First-principles data

Si–H bond-breaking reaction of Si(SiH3)(SnH3)(OH)–H, a cluster model for SiGeSn, with OH⁻(aq), associative pathway, 3 additional explicit waters, etchant concentration 1 mol/L
functional: ωB97M-V/C-PCM//B3LYP-D4
remark: this method missed its lab check; in ωB97M-V/SMD it lies below a neighboring minimum, so is no barrier from that side
Gibbs energy of the third transition state relative to the separated reactants (H transfer, 25 °C): 13.5 kJ/mol

hydrolytic cleavage of the silicon–oxygen bond of the SiO2 model compound Si(OH)3-OSiH3 facilitated by aqueous H3PO4, associative pathway, 3 additional explicit waters, etchant concentration 1 mol/L
functional: LC-ωPBE-D3(BJ)/SMD//B3LYP-D4
remark: this method missed its lab check; in ωB97M-V/SMD it lies below a neighboring minimum, so is no barrier from that side
Gibbs energy of the third transition state relative to the separated reactants (H transfer, 25 °C): 70.7 kJ/mol
Gibbs energy of the fourth transition state relative to the separated reactants (Si-O breaks, 25 °C): 83.2 kJ/mol

rupture of the Si–N linkage of Si(OH)3–NH2 (a molecular model of silicon nitride) on reaction with the F⁻ ion in water, 1 further explicit water, etchant at 1 mol/L, associative path
functional: ωB97M-V/C-PCM//B3LYP-D4
remark: this method missed its lab check; in ωB97M-V/SMD it lies below a neighboring minimum, so is no barrier from that side; with so few waters the separated reactants lie too high, so the etchant seems too reactive
Gibbs energy of the third transition state relative to the separated reactants (H transfer, 25 °C): 14.0 kJ/mol

the aqueous cleavage of the B-N bond of B(OH)2-NHBH2 (a cluster model of boron nitride) by water (helped by H3PO4), 3 further explicit waters, etchant at 1 mol/L, associative path
functional: ωB97M-V/SMD//B3LYP-D4
remark: this method missed its lab check; in ωB97M-V/SMD it lies below a neighboring minimum, so is no barrier from that side
Gibbs energy of the third transition state relative to the separated reactants (B-N breaks, 25 °C): 56.3 kJ/mol

Ti–O bond cleavage in Ti(OH)2F-OTi(OH)3 (a cluster model of TiO2) by H2O2 in aqueous solution with the reagent's O–O bond left intact, 1 M etchant, 3 more waters treated explicitly, bond from the metal to the incoming group forms first
functional: LC-ωPBE-D3(BJ)/SMD//B3LYP-D4
remark: this method missed its lab check; in ωB97M-V/SMD it lies below a neighboring minimum, so is no barrier from that side; includes the metal's uptake of water; the metal may hold too few waters; forms with a further bridge, which can be much lower, were left out
Gibbs energy of the third transition state relative to the separated reactants (Ti-O forms and 2 H transfers, 25 °C): -9.9 kJ/mol

hydrolytic cleavage of the silicon–nitrogen bond of the SiCN model compound Si(NH2)3-NHSi(CH3)3 facilitated by aqueous H3PO4, associative pathway, 3 additional explicit waters, etchant concentration 1 mol/L
functional: PBE0-D3(BJ)/SMD//B3LYP-D4
remark: this method missed its lab check; in ωB97M-V/SMD it lies below a neighboring minimum, so is no barrier from that side
Gibbs energy of the third transition state relative to the separated reactants (H transfer, 25 °C): -68.3 kJ/mol

hydrolytic cleavage of the silicon–oxygen bond of the SiO2 model compound Si(OSiH3)(OH)2-OSiH3 facilitated by aqueous HF, associative pathway, 3 additional explicit waters, etchant concentration 1 mol/L
functional: ωB97M-V/SMD//B3LYP-D4
remark: this method missed its lab check; in ωB97M-V/SMD it lies below a neighboring minimum, so is no barrier from that side
Gibbs energy of the third transition state relative to the separated reactants (Si-O breaks, 25 °C): 84.3 kJ/mol

the aqueous cleavage of the Si-O bond of Si(OH)F2-OSiH3 (a cluster model of SiO2) by HF2⁻ with NH4⁺, 3 further explicit waters, etchant at 1 mol/L, its parts already together, associative path
functional: LC-ωPBE-D3(BJ)/SMD//B3LYP-D4
remark: this method missed its lab check; in ωB97M-V/SMD it lies below a neighboring minimum, so is no barrier from that side
Gibbs energy of the third transition state relative to the separated reactants (2 H transfers, 25 °C): 9.1 kJ/mol
Gibbs energy of the fourth transition state relative to the separated reactants (H transfer, 25 °C): 9.1 kJ/mol

the aqueous cleavage of the Si-N bond of Si(SiH3)(NH2)2-NHSiH3 (a cluster model of silicon-rich nitride) by F⁻, 3 further explicit waters, etchant at 1 mol/L, associative path
functional: LC-ωPBE-D3(BJ)/SMD//B3LYP-D4
remark: this method missed its lab check; the vibrations don't confirm a saddle
Gibbs energy of the third transition state relative to the separated reactants (Si-N breaks, 25 °C): 85.4 kJ/mol

the aqueous cleavage of the W-O bond of WO2(OH)-OWO2OH (a cluster model of WO3) by two HF, 3 further explicit waters, etchant at 1 mol/L, its parts already together, a path on which the metal first binds the new group
functional: ωB97M-V/SMD//B3LYP-D4
remark: this method missed its lab check; no saddle was found, so a constrained structure stands in for it; includes the metal's uptake of water; the metal may hold too few waters; forms with a further bridge, which can be much lower, were left out
Gibbs energy of the third transition state relative to the separated reactants (W-O breaks, 25 °C): 1.8 kJ/mol

Ta-O bond breaking by H2PO4⁻(aq) in Ta2O5 modeled as a TaO(OH)2-OTaO(OH)2 cluster, 1 M etchant, 3 more waters treated explicitly, bond from the metal to the incoming group forms first
functional: r2SCAN-D4/SMD//B3LYP-D4
remark: this method missed its lab check; in ωB97M-V/SMD it lies below a neighboring minimum, so is no barrier from that side; includes the metal's uptake of water; the metal may hold too few waters; forms with a further bridge, which can be much lower, were left out
Gibbs energy of the third transition state relative to the separated reactants (Ta-O breaks, 25 °C): -47.4 kJ/mol

aqueous cleavage of the Si-O bond of SiF-O at a corner of the cage Si4O6, whose other corners bear H (a cluster model of SiO2) by H3PO4, associative pathway, 3 additional explicit waters, etchant concentration 1 mol/L
functional: LC-ωPBE-D3(BJ)/SMD//B3LYP-D4
remark: this method missed its lab check; in ωB97M-V/SMD it lies below a neighboring minimum, so is no barrier from that side
Gibbs energy of the third transition state relative to the separated reactants (H transfer, 25 °C): 11.8 kJ/mol

the aqueous cleavage of the Si-O bond of SiH2(OSiH3)-OSiH3 (a cluster model of hydrogen silsesquioxane) by water, 3 further explicit waters, in pure water, associative path
functional: ωB97M-V/C-PCM//B3LYP-D4
remark: this method missed its lab check; in ωB97M-V/SMD it lies below a neighboring minimum, so is no barrier from that side
Gibbs energy of the third transition state relative to the separated reactants (Si-O breaks and H transfer, 25 °C): 76.3 kJ/mol

Si-N bond breaking by HF(aq) plus H3O⁺(aq) in SiBN modeled as a Si(OH)3-NHBH2 cluster, microsolvated by 3 additional H2O, c(preassociated etchant) = 1 mol/L, associative path
functional: ωB97M-V/C-PCM//B3LYP-D4
remark: this method missed its lab check; in ωB97M-V/SMD it lies below a neighboring minimum, so is no barrier from that side
Gibbs energy of the third transition state relative to the separated reactants (H transfer, 25 °C): 50.4 kJ/mol
Gibbs energy of the fourth transition state relative to the separated reactants (Si-N breaks, 25 °C): 16.0 kJ/mol

the aqueous cleavage of the Si-N bond of Si(NHSiH3)3-NH2 (a cluster model of silicon nitride) by water (helped by NH3), 3 further explicit waters, etchant at 1 mol/L, associative path
functional: ωB97M-V/SMD//B3LYP-D4
remark: this method missed its lab check; in ωB97M-V/SMD it lies below a neighboring minimum, so is no barrier from that side
Gibbs energy of the third transition state relative to the separated reactants (Si-N breaks, 25 °C): 6.9 kJ/mol

aqueous-phase scission of the gallium–phosphorus bond in GaCl2(H2O)-PH2 (a molecular model for GaP) by HBr, route starting with metal binding of the new group, in 1 M pre-associated etchant with 3 extra explicit solvent waters
functional: ωB97M-V/SMD//B3LYP-D4
remark: this method missed its lab check; in ωB97M-V/SMD it lies below a neighboring minimum, so is no barrier from that side; includes the metal's uptake of water; the metal may hold too few waters
Gibbs energy of the third transition state relative to the separated reactants (Ga-P breaks, 25 °C): -15.3 kJ/mol